DFT results

Q: What does MS2 give for Al3Ga3N5As (space group P3m1)?
A: The mean density of states in a window of roughly ±0.4 eV centred on E$_F$ is 0.103 states/eV per atom.

Task: estimate the r2SCAN result for Ca2Ir2Al (space group Immm).
Answer: mean density of states in a window of roughly ±0.2 eV centred on E$_F$ 0.391 states/eV per atom